{"compound": "orthorhombic Ni5Mn2O8", "space_group": "Immm, no. 71", "method": "r2SCAN+U", "volume [Å³/atom]": 9.9}
{"compound": "Li3V5O8", "space_group": "R-3m", "method": "r2SCAN+U", "density [g/cm³]": 4.56, "energy above competing phases [meV/atom]": 1}